Simulation summary

post-perovskite MgGeO3, Mn atom occupying a Ge lattice site, 1 of 6 replaced
functional: DFT-PBEsol
M_tot per cell: 3 μB
largest on-site spin moment: 2.503 μB

MnFe3Ni2 [P4mm]
functional: DFT-PBEsol
lattice parameter a: 2.821 Å
lattice parameter c: 8.538 Å

MgCd2HgTe4 [P3m1, no. 156]
functional: hybrid DFT (HSE06)
computed direct gap Eg,dir: 1.121 eV
hole effective mass (harmonic mean over directions): 0.226 m_e

RbLi2YCl6 [R-3, no. 148], neutral Y interstitial, 40-site supercell
functional: DFT (r2SCAN)
M_tot per cell: 1 μB
largest on-site spin moment: 0.292 μB

La4Bi2AsN2 [C2/m], (010) surface, 8.3 Å film
functional: BEEF-vdW
ionization energy: 3.16 eV

Li2PdBr6 [P-31m, no. 162], neutral Li-on-Br antisite defect, 27-site supercell
functional: r2SCAN+rVV10
computed maximum bandgap in the neighbourhood of the Fermi energy: 0.732 eV
computed energy gap between occupied and unoccupied states: 0.402 eV

MnAu5Zn2 [Pbam, no. 55]
functional: HSE03
D(E) averaged from about 0.4 eV below to about 0.4 eV above EF: 0.270 states/eV per atom
near-EF spin polarization: -9.66 %
largest on-site spin moment: 4.447 μB

TiRh2Sn [I4/mmm, no. 139]
functional: DFT-PBEsol
ΘD (elastic): 377.8 K